formula	case	functional	remark	shortest Ge–Si bond length [Å]	max. Ge-Si bond distance [Å]	Ge–C bond length to the adsorbate [Å]
(100)-oriented Si₀.₅Ge₀.₅ in the 2×1 dimer reconstruction with one chemisorbed Cl at every dimer atom	surface Ge atom (bonded to 3 Si, and to C of the adsorbate; 2.0 Å below the adsorbate-free surface's top heavy atom) beside reacted GaMe3 (split into C2H6ClGa (with Cl from the slab, on Cl) and CH3 (on Ge)), surface concentration Γ = 0.82 nm⁻²	r²SCAN+rVV10	one random arrangement of the alloy; other products may be lower	2.40	2.45	1.96